DFT results

When N vacancy close to the Al0.25Ga0.75N(0001)/Al2O3 interface (0.9 Å into the Al0.25Ga0.75N from interface 2 (N-face (000-1) Al0.25Ga0.75N against Al2O3), site bonded to 1 Al + 3 Ga) is calculated with HSE06 (remark: one site in one model; this method missed its lab check), the 69Ga isotropic hyperfine interaction at the main spin-bearing atom, charge state +2 is 223.3 MHz.